DFT results

Task: estimate the LDA result for a bilayer of WSSe (Se-W-S from the bottom) on MoSSe (Se-Mo-S from the bottom) in AbA BcB stacking (stacking sequence read from the bottom up, capital letters denote anions, lattice-matched by strain) (remark: not checked against measurements).
Answer: vdW gap d_vdW (atomic plane to atomic plane) 3.017 Å, change in electrostatic potential from the bottom vacuum to the top vacuum -1336.9 mV, interlayer C-mode frequency (rigid-layer approximation) 18.3 cm-1 and interlayer breathing mode of rigid layers 30.1 cm-1